First-principles data

Within ωB97M-V without VV10//ωB97X-D3(BJ), gaseous ZnH(SMe) (name: hydrido(methanethiolato)zinc) is found to have a magnitude of the dipole moment of 1.40 D. Within ωB97M-V without VV10//ωB97X-D3(BJ), gaseous ZrMe4 (name: tetramethylzirconium) is found to have a magnitude of the dipole moment of 0.00 D. Within ωB97M-V without VV10//ωB97X-D3(BJ), gaseous MgCp(SH) (name: (cyclopentadienyl)(sulfanyl)magnesium) is found to have a magnitude of the dipole moment of 2.59 D. gaseous RuCp2 (name: bis(cyclopentadienyl)ruthenium) was studied in ωB97M-V without VV10//ωB97X-D3(BJ), where its magnitude of the dipole moment equals 0.00 D and its α_iso (static, electronic) equals 19.5 Å3. Within ωB97M-V without VV10//ωB97X-D3(BJ), gaseous InCl3(OMe2) (name: trichloro(dimethyl ether)indium) is found to have a magnitude of the dipole moment of 5.29 D. Within scalar-relativistic r2SCAN, an isolated neutral H–C atom pair (lowest-lying state found, taken as positive with the positive pole at C) is found to have a dipole moment at a separation of 0.6 Å of -0.20 D, a dipole moment at a separation of 0.7 Å of -0.28 D, a dipole moment at a separation of 0.8 Å of -0.36 D and a dipole moment at a separation of 0.9 Å of -1.81 D. gaseous HNC (name: hydrogen isocyanide) was studied in ωB97M-V without VV10//ωB97X-D3(BJ), where its magnitude of the dipole moment equals 3.05 D and its α_iso (static, electronic) equals 2.73 Å3. Within ωB97M-V without VV10//ωB97X-D3(BJ), gaseous Co(NO) (name: nitrosylcobalt) (remark: a ground state's spin is unsure; spin-contaminated; lacks the spin-orbit correction) is found to have a magnitude of the dipole moment of 3.53 D. gaseous Ga(C5H13N3)H3 (C5H13N3 has SMILES CN(C)C(=N)N(C)C) (from the crystal with space group P21/c, 4 formula units per primitive cell) was studied in rev-vdW-DF2, where its net dipole moment equals 8.18 D and its average Ga–N bond length equals 2.074 angstrom. Within ωB97X-D3(BJ), gaseous RuH(OC6H5)(C2H5)Cp(CO) (remark: a species has a lower, rearranged form) is found to have a permanent electric dipole moment (μ) of 6.00 D. gaseous Si(nPr)(OMe)2 (name: dimethoxo(propyl)silicon) was studied in ωB97M-V without VV10//ωB97X-D3(BJ), where its magnitude of the dipole moment equals 1.03 D. Within ωB97M-V without VV10//ωB97X-D3(BJ), gaseous W(CF3)F5 (name: pentafluoro(trifluoromethyl)tungsten) is found to have a magnitude of the dipole moment of 0.77 D. Within PBE0-D3(BJ), gaseous [Be(NEtMe)2]2 is found to have a magnitude of the dipole moment of 0.01 D, a highest occupied molecular orbital eigenvalue, ε_HOMO of -5.60 eV, a theoretical E_gap (HOMO-LUMO) of 5.36 eV, a zero-point vibrational energy of 1183.5 kJ mol⁻¹, a S°_298 of 672 J/(mol K) and a wavenumber of the strongest IR-active mode in the harmonic approximation of 2958 1/cm. gaseous In(SiClF2)Cl2 was studied in ωB97X-D3(BJ), where its permanent electric dipole moment (μ) equals 1.65 D. an isolated pair of neutral Pd and Ir atoms (lowest electronic state found, positive if the Ir end is positive) was studied in scalar-relativistic r2SCAN, where its dipole moment at a separation of 0.9 Å equals -0.11 D, its dipole moment at a separation of 1 Å equals -0.14 D, its dipole moment at a separation of 1.1 Å equals 0.15 D, its dipole moment at a separation of 1.2 Å equals 1.17 D, its dipole moment at a separation of 1.3 Å equals 1.62 D and its dipole moment at a separation of 1.4 Å equals 0.54 D. Within rev-vdW-DF2, gaseous Er(phen)(acac)3 (from the crystal with space group P21/c, 4 formula units per primitive cell) is found to have a net dipole moment of 6.18 D, an average Er–O bond length of 2.288 angstrom and an average Er–N bond length of 2.557 angstrom. an isolated neutral Na–Kr atom pair (lowest-lying state found, taken as positive with the positive pole at Kr) was studied in scalar-relativistic r2SCAN, where its dipole moment at a separation of 0.2 Å equals -0.44 D, its dipole moment at a separation of 0.25 Å equals -0.21 D, its dipole moment at a separation of 0.3 Å equals 0.47 D, its dipole moment at a separation of 0.35 Å equals 2.35 D, its dipole moment at a separation of 0.4 Å equals 2.79 D and its dipole moment at a separation of 0.45 Å equals 3.12 D. Within ωB97X-D3(BJ), gaseous CrO(NH2)(OH)Cl2 (remark: a species has a lower, rearranged form) is found to have a permanent electric dipole moment (μ) of 3.53 D. gaseous MoCl4(PMe3) (name: tetrachloro(trimethylphosphine)molybdenum) was studied in ωB97M-V without VV10//ωB97X-D3(BJ), where its magnitude of the dipole moment equals 7.45 D. gaseous SnC2H6S, the monomer of Sn3(Me)6S3 (from the crystal with space group P21/c, 8 formula units per primitive cell) was studied in rev-vdW-DF2, where its net dipole moment equals 4.85 D. an isolated pair of neutral Tc and Au atoms (lowest electronic state found, positive if the Au end is positive) was studied in scalar-relativistic r2SCAN, where its dipole moment at a separation of 0.4 Å equals -4.67 D, its dipole moment at a separation of 0.45 Å equals -0.64 D, its dipole moment at a separation of 0.5 Å equals -3.25 D, its dipole moment at a separation of 0.6 Å equals -6.63 D, its dipole moment at a separation of 0.7 Å equals -4.39 D and its dipole moment at a separation of 0.8 Å equals -1.11 D. an isolated pair of neutral Mg and Ba atoms (lowest electronic state found, positive if the Ba end is positive) was studied in scalar-relativistic r2SCAN, where its dipole moment at a separation of 0.5 Å equals -0.17 D, its dipole moment at a separation of 0.6 Å equals 4.41 D, its dipole moment at a separation of 0.7 Å equals 4.20 D, its dipole moment at a separation of 0.8 Å equals 3.35 D, its dipole moment at a separation of 0.9 Å equals 4.48 D and its dipole moment at a separation of 1 Å equals 4.98 D. Within ωB97M-V without VV10//ωB97X-D3(BJ), gaseous FeCl(CO)2 (name: dicarbonylchloroiron) (remark: a ground state's spin is unsure) is found to have a magnitude of the dipole moment of 4.32 D. an isolated neutral Li–S atom pair (lowest-lying state found, taken as positive with the positive pole at S) was studied in scalar-relativistic r2SCAN, where its dipole moment at a separation of 0.05 Å equals 1.58 D, its dipole moment at a separation of 0.07 Å equals 2.86 D, its dipole moment at a separation of 0.1 Å equals 3.88 D, its dipole moment at a separation of 0.125 Å equals 4.08 D, its dipole moment at a separation of 0.15 Å equals 4.04 D and its dipole moment at a separation of 0.2 Å equals -0.44 D.